r2SCAN+rVV10 gives Dy-doped tetragonal (P42/nmc) ZrO2 with Dy on 12.5% of cation sites and compensating vacancies on 3.12% of O sites (zero external stress, random alloy modelled by one Zr28Dy4O62 SQS) a mean Bader charge on Dy atoms of 2.22 e, a mean Bader charge on Zr atoms of 2.69 e and a mean Bader charge on O atoms of -1.36 e.

r2SCAN+rVV10 gives polar o-Hf0.5Zr0.5O2 with 6.25% of the cations replaced by Dy and 1.56% of the O sites left vacant as compensation (zero external stress, random alloy modelled by one Hf15Zr15Dy2O63 SQS) a mean Bader charge on Dy atoms of 2.19 e, a mean Bader charge on Hf atoms of 2.73 e, a mean Bader charge on Zr atoms of 2.69 e and a mean Bader charge on O atoms of -1.36 e.